DFT results

DFT-HSE06 predicts that In interstitial near the amorphous Al₂O₃/amorphous InGaZn₄O₇ interface (1.6 Å past interface 2 into the amorphous InGaZn₄O₇, for q = +3 bound to 5 O, for q = +1 bound to 4 O + 1 Zn) (remark: one site in one model; the defect moves or rebonds away from this site; this method missed its lab check) has an isotropic 115In hyperfine splitting constant of the atom bearing the most spin density, in the +2 charge state of 4727.0 MHz.
DFT-HSE06 gives O-deficient site (V_O) with added H close to the a-SiO₂/a-InGaZnO₄ interface (at a depth of 3.1 Å in amorphous InGaZnO₄ from interface 2) (remark: one site in one model; the passivant doesn't stay bonded at the defect; its depth differs with its charge; this method missed its lab check) an isotropic 115In hyperfine splitting constant of the atom bearing the most spin density, in the +2 charge state of 3631.0 MHz.